Calculated properties

## Mg3Cd2S2Te3 (Cm, no. 8)
SCAN results
m_h* (harmonic average over directions): 0.540 m₀

## ScAl3N4 (Amm2, no. 38), ordered Amm2 structure
r2SCAN meta-GGA results
median optical transition energy E_med: 7.821 eV